DFT results

crystal  case  theory  remark  result
SiO2-covered Si(001) strained by 1.5% in biaxial compression  interstitial H (charge -1; 5.1 Å into the amorphous SiO2 from the interface; nearest its centre are H at 0.0 Å, Si at 1.5 Å and O at 2.3 Å) in a stack  PBEsol on HSE06 geometries  atoms' shifts narrowly missed their lab check; one small model of the interface  initial-state contribution to the defect-induced Si 2p binding-energy shift of an atom 1.5 Å from the defect's center -1.80 eV; defect-induced ΔE_B(O 1s) (initial state, one atom 2.3 Å from the defect center, 3rd highest of 3 distinct values there) -1.86 eV; defect-induced O 1s BE shift without final-state effects (one atom 2.3 Å from the defect center, 2nd highest signed value of the 3 site types there) -1.75 eV; initial-state ΔBE(O 1s) due to the defect (single atom, highest ΔBE of 3 site types 2.3 Å from defect center) -1.67 eV; initial-state contribution to the defect-induced O 1s binding-energy shift of an atom 2.7 Å from the defect's center -0.82 eV; change in O 1s binding energy on introducing the defect (initial-state model, 2-atom average at 2.8 Å from the defect centre) -0.68 eV
SiO2 on 4H-SiC(11-20)  O vacancy (charge +2; 0.6 Å into the amorphous SiO2 from the interface; nearest its centre are Si at 1.9 Å, O at 2.1 Å and Si at 2.2 Å) in a stack  PBEsol on HSE06 geometries  atoms' shifts narrowly missed their lab check; one small model of the interface  initial-state contribution to the defect-induced Si 2p binding-energy shift of an atom 2.8 Å from the defect's center 1.00 eV; initial-state contribution to the defect-induced C 1s binding-energy shift of an atom 2.9 Å from the defect's center 1.44 eV; initial-state contribution to the defect-induced O 1s binding-energy shift of an atom 2.9 Å from the defect's center 0.88 eV; initial-state contribution to the defect-induced C 1s binding-energy shift of an atom 3.0 Å from the defect's center 1.31 eV; initial-state contribution to the defect-induced C 1s binding-energy shift of an atom 3.1 Å from the defect's center 1.23 eV; initial-state contribution to the defect-induced C 1s binding-energy shift of an atom 3.3 Å from the defect's center 1.54 eV